Calculated properties

r2SCAN meta-GGA run on AlAs in F-43m, in biaxial tension in (100), equal strains in the plane, free along its normal finished: average in-plane true stress at 12% biaxial strain = 10.2 GPa, average in-plane true stress at 14% biaxial strain = 11.4 GPa, average in-plane true stress at 16% biaxial strain = 12.5 GPa, average in-plane true stress at 18% biaxial strain = 13.5 GPa, average in-plane true stress at 20% biaxial strain = 14.2 GPa, average in-plane true stress at 22% biaxial strain = 14.7 GPa
HSE06 ΔSCF on r²SCAN+rVV10 geometries run on a-Si3N4 whose surface holds 4.3 F and 4.3 NH per nm², Cl atom (bonded to B; one of 3 alike) of intact adsorbed BCl3, at a coverage of 0.86/nm² (remark: its lab check passed, but had no case like this; one small patch, and a learned potential made the glass; the surface is metastable, as it has a lower form) finished: Cl 2p3/2 binding energy (referenced to the vacuum level of the adsorbate-free surface, calibrated to one measured line) = 203.61 eV
r2SCAN meta-GGA run on amorphous mixed oxide of indium, gallium and zinc in the atomic proportions 1:2:1, Ga atom (bonded to 5 O; 3.14 Å from the defect) at interstitial H (charge -1; as H on metal; nearest metals Ga at 1.5 Å, Zn at 2.3 Å, Ga at 3.1 Å, Ga at 3.2 Å and Ga at 3.2 Å) (remark: such values missed their lab check; a learned potential made the glass; usually not the lowest form at this charge) finished: gallium-71 quadrupolar coupling C_Q = 11.1 MHz, asymmetry parameter of the nuclear quadrupole interaction = 0.63
r²SCAN+rVV10 run on zero-bias MIM junction of FE Hf0.5Zr0.5O2(001) (Pca2_1) with Ru(0001) on both sides, 8 cation planes thick, ordered alloy, hcp Ru strained to fit the film, abrupt single-domain model, polarization counted from cubic fluorite, polarized from bottom to top, with one O moved from the film's outermost layer into the electrode at the top interface, one per 79 Å², neutral cell (remark: this method missed its lab check; the electrode is strained by up to 5.9%) finished: reaction energy for oxygen transfer from the film into the electrode = 3.67 eV
binary-encounter-Bethe (BEB) theory on G0W0 levels//ωB97X-D3(BJ) run on gaseous GeH3(SiMe3), name: (trimethylsilyl)germane (remark: not checked against measurements) finished: k_iz (Maxwellian, T_e = 2 eV) = 4.6e-16 m³/s, k_iz (Maxwellian, T_e = 3 eV) = 4e-15 m³/s, k_iz (Maxwellian, T_e = 5 eV) = 2.6e-14 m³/s, k_iz (Maxwellian, T_e = 10 eV) = 1.4e-13 m³/s
r²SCAN + harmonic transition-state theory run on Ti2AlN in P6_3/mmc, O diffusing interstitially, 1 bar O2 atmosphere, fastest transport direction, lying in the (001) plane, ideal dilute solution assumed, compound formation excluded (remark: not checked against measurements; one saddle of the network is mostly a move of host atoms, with an assumed prefactor; beyond the dilute limit, so only a formal value) finished: log10 permeability in atoms/(m·s) at 100 °C = 45.8, log10 permeability in atoms/(m·s) at 400 °C = 33.3, log10 permeability in atoms/(m·s) at 800 °C = 27.6
r²SCAN ΔSCF run on hafnium zirconate (HfZrO4) in Pc, Ta_Hf-Ga_Hf associate, polar orthorhombic phase, Hf and Zr in alternate (001) planes, charge 0, atom: Ga with 6 O at 1.94 to 2.26 Å, part of the defect (remark: such values missed their lab check, which had only other elements) finished: Ga 2p core-level shift with respect to Ga_Hf in the -1 charge state = 0.07 eV, initial-state contribution to the Ga 2p core-level shift relative to substitutional Ga on the Hf site in charge state -1 = 0.07 eV, core-hole screening contribution to the Ga 2p binding-energy shift with respect to substitutional Ga_Hf with charge -1 = 0.00 eV
ωB97X-D3(BJ) run on gaseous SbMe2Ph⁺, doublet, cation of: dimethyl(phenyl)antimony finished: shortest central atom–ligand distance d(Sb–C) = 2.064 Å, max. central atom-ligand distance d(Sb-C) = 2.104 Å, C–Sb–C interatomic angle = 109 °